ScTaFe4 (F-43m) / r²SCAN / unit-cell parameter a: 6.940 Å
Ga2Al2NP3 (Pm), Cd(Al) defect (site 1 of 4), 1 out of 8 / r²SCAN / unit-cell parameter a: 7.430 Å / length of lattice vector b: 3.676 Å / c-axis lattice parameter: 10.46 Å / mean distance between the dopant and its 4 nearest neighbours: 2.458 Å / relative variation of the volume per atom: 0.927 %
AuCuSn2 (P1) / PBEsol / unit-cell parameter a: 4.191 Å / length of lattice vector b: 5.289 Å / c-axis lattice parameter: 11.24 Å
Mg2Zn2S3Se (R3m) / r²SCAN / unit-cell parameter a: 3.944 Å / c-axis lattice parameter: 38.96 Å
Ru2Rh3Co5 (P3m1) / r²SCAN / unit-cell parameter a: 2.637 Å / c-axis lattice parameter: 20.68 Å
LaAg5F8 (I-4m2), Cu(Ag) defect (site 2 of 2), 1 out of 10 / r²SCAN / unit-cell parameter a: 7.689 Å / c-axis lattice parameter: 7.169 Å / mean distance between the dopant and its 4 nearest neighbours: 2.088 Å / relative variation of the volume per atom: -0.964 %
Pd2Cu3Ga8 (Cmmm), Zn substituting for Ga (next to 4 Cu, 4 Ga and 2 Pd), 1 in 16 / r²SCAN (remark: doubtful: the k-mesh, or the interpolation on it, may be too coarse) / unit-cell parameter a: 8.298 Å / length of lattice vector b: 11.73 Å / c-axis lattice parameter: 4.180 Å / mean distance between the dopant and its 10 nearest neighbours: 2.716 Å
lanthanum vanadite (LaVO3) (R-3c) / r²SCAN (remark: not the ground state) / unit-cell parameter a: 5.564 Å / c-axis lattice parameter: 13.40 Å
γ′-Pt3Al, Pb(Al) defect, 1 out of 8 / r²SCAN / unit-cell parameter a: 3.917 Å / mean distance between the dopant and its 12 nearest neighbours: 2.856 Å / relative variation of the volume per atom: 2.144 %
Ti4CrN5 (R-3m), O(N) defect (site 3 of 3), 6.67% O-doped / r²SCAN / unit-cell parameter a: 2.991 Å / c-axis lattice parameter: 36.38 Å / mean distance between the dopant and its 6 nearest neighbours: 2.216 Å / relative variation of the volume per atom: 0.352 %
MnGa2S2Se2 (C2), Zn substituting for Ga (site 1 of 2), 1 in 10 / r²SCAN / unit-cell parameter a: 7.804 Å / length of lattice vector b: 10.57 Å / c-axis lattice parameter: 5.502 Å / mean distance between the dopant and its 4 nearest neighbours: 2.390 Å / relative variation of the volume per atom: -0.504 %
cesium strontium bromide (CsSrBr3) (R-3) / r²SCAN / unit-cell parameter a: 8.152 Å / c-axis lattice parameter: 23.52 Å
Pt2B (P63/mmc), V substituting for Pt, 1 in 16 / PBEsol / unit-cell parameter a: 2.910 Å / c-axis lattice parameter: 10.27 Å / mean distance between the dopant and its 3 nearest neighbours: 2.378 Å / relative variation of the volume per atom: -0.034 %
Cd4Zn2Se5Te (P3m1) / r²SCAN / unit-cell parameter a: 4.262 Å / c-axis lattice parameter: 21.18 Å
ordered Y3In0.75Al0.25 (P4/mmm), Sn(In) defect (site 2 of 2), 1 out of 6 / r²SCAN / unit-cell parameter a: 4.837 Å / c-axis lattice parameter: 19.37 Å / mean distance between the dopant and its 12 nearest neighbours: 3.425 Å / relative variation of the volume per atom: -0.273 %
YTiNO2 (I212121), As substituting for N, 1 in 8 / r²SCAN / unit-cell parameter a: 5.542 Å / length of lattice vector b: 5.618 Å / c-axis lattice parameter: 7.707 Å / mean distance between the dopant and its 2 nearest neighbours: 2.316 Å / relative variation of the volume per atom: 4.427 %
AgCuAsO4 (I-4) / r²SCAN / unit-cell parameter a: 5.667 Å / c-axis lattice parameter: 5.892 Å / D_calc: 5.447 g cm⁻³ / ⟨d_NN⟩: 1.832 Å / average distance between Cu and its 4 nearest neighbours: 1.948 Å
Y6P3TeSe2 (P-1) / r²SCAN / unit-cell parameter a: 4.060 Å / length of lattice vector b: 8.270 Å / c-axis lattice parameter: 9.210 Å
α-La2W2O9, Mo(La) defect (site 1 of 2), 1 out of 4 / HSE06 / unit-cell parameter a: 6.905 Å / length of lattice vector b: 7.442 Å / c-axis lattice parameter: 7.492 Å / mean distance between the dopant and its 9 nearest neighbours: 2.611 Å / relative variation of the volume per atom: 1.238 %
Li2UN2 (P-3m1) / PBEsol / unit-cell parameter a: 3.448 Å / c-axis lattice parameter: 5.480 Å / D_calc: 8.237 g cm⁻³ / ⟨d_NN⟩: 2.147 Å / min. internuclear distance: 2.100 Å
CaMg3Al8 (P3m1), Sn substituting for Al (site 4 of 4), 1 in 24 / r²SCAN / unit-cell parameter a: 5.564 Å / c-axis lattice parameter: 8.753 Å / mean distance between the dopant and its 12 nearest neighbours: 3.047 Å / relative variation of the volume per atom: 1.554 %
tantalum tetratelluride (TaTe4) (C2/c) / PBEsol / unit-cell parameter a: 9.203 Å / length of lattice vector b: 9.222 Å / c-axis lattice parameter: 6.776 Å
Pd3AgZn (C2/m) / r²SCAN / unit-cell parameter a: 14.82 Å / length of lattice vector b: 2.889 Å / c-axis lattice parameter: 7.233 Å / D_calc: 10.90 g cm⁻³ / ⟨d_NN⟩: 2.623 Å / angle between the a and c axes of the conventional cell: 104.2 degrees
magnetite (iron(II,III) oxide) (Fd-3m), Cl(Fe) defect (4-fold site), 1 out of 12 / r²SCAN / unit-cell parameter a: 8.546 Å / mean distance between the dopant and its 4 nearest neighbours: 2.317 Å / relative variation of the volume per atom: 3.415 %
MnFe5CoNi (Immm) / r²SCAN / unit-cell parameter a: 5.695 Å / length of lattice vector b: 5.727 Å / c-axis lattice parameter: 5.741 Å
dicobalt silicide (Co2Si) (Pnma), Ga(Co) defect (site 2 of 2), 1 out of 16 / PBEsol / unit-cell parameter a: 4.872 Å / length of lattice vector b: 3.662 Å / c-axis lattice parameter: 7.049 Å / mean distance between the dopant and its 13 nearest neighbours: 2.543 Å / relative variation of the volume per atom: 2.226 %
FeB4O7 (Cmcm), Mn substituting for Fe, 1 in 4 / r²SCAN / unit-cell parameter a: 10.84 Å / length of lattice vector b: 6.582 Å / c-axis lattice parameter: 5.183 Å / mean distance between the dopant and its 5 nearest neighbours: 2.107 Å / relative variation of the volume per atom: 0.416 %
BaPdNiZn (R3m) / r²SCAN / unit-cell parameter a: 4.344 Å / c-axis lattice parameter: 16.37 Å
Cs2NaTlF6 (Fm-3m), O substituting for F, 16.7% O / r²SCAN / unit-cell parameter a: 9.011 Å / mean distance between the dopant and its 2 nearest neighbours: 2.300 Å / relative variation of the volume per atom: 0.630 %
La3AuO6 (P2/m) / r²SCAN / unit-cell parameter a: 3.988 Å / c-axis lattice parameter: 6.976 Å / D_calc: 7.599 g cm⁻³
MoAl5 (R-3c), Fe(Al) defect (next to 9 Al and 3 Mo), 3.33% Fe-doped / PBEsol / unit-cell parameter a: 4.904 Å / c-axis lattice parameter: 26.02 Å / mean distance between the dopant and its 12 nearest neighbours: 2.732 Å / relative variation of the volume per atom: -0.863 %
HfRh4Zn2Si (P4/mmm), Al(Si) defect, 1 out of 4 / r²SCAN / unit-cell parameter a: 4.222 Å / c-axis lattice parameter: 6.268 Å / mean distance between the dopant and its 8 nearest neighbours: 2.612 Å / relative variation of the volume per atom: 0.374 %